Computed values

When the amorphous Si0.8Zr0.2O1.45N0.36–gallium nitride interface is calculated with r²SCAN (remark: a learned potential made the glass), the gate dielectric density is 2.902 g/cm³ and the electronic dielectric constant of the gate insulator is 2.856.